Calculated properties

Task: estimate the SevenNet-0+D3(BJ) (machine-learned potential) result for Na3LiTa2Nb2O12 in Cm.
Answer: formation energy -2.43 eV per atom

Task: estimate the DFT-PBEsol result for Al3PSb2 (100) in Imm2 (10.5 Å slab).
Answer: surface energy 0.67 J/m²